Simulation summary

According to PBE0-D3(BJ), the gas-phase reaction VO(OtBu)3 → VO(OtBu)2 + OtBu has a V-O distance to the leaving ligand in the reactant of 1.752 Å, a total Wiberg-Mayer bond order to the leaving ligand of 0.95, a relaxed force constant of the bond that breaks of 401 N/m, a Bader charge on the leaving ligand in the reactant of -0.49 e and an electronic dissociation energy to unrelaxed fragments of 393 kJ/mol.